formula; symmetry; functional; bulk modulus B0 [GPa]
Bi5As3; R3m; PET-OMAD-S (machine-learned potential); 42
ZrHf3O8; P2/m; LDA; 238